compound & symmetry & functional & energy relative to the composition-weighted average of Pb$_3$SnS$_4$ and Pb$_3$SnSe$_4$ in their C2/m forms [meV/atom] \\
\hline
Pb3SnSeS3 & Cm & r2SCAN+rVV10 & 4.243 \\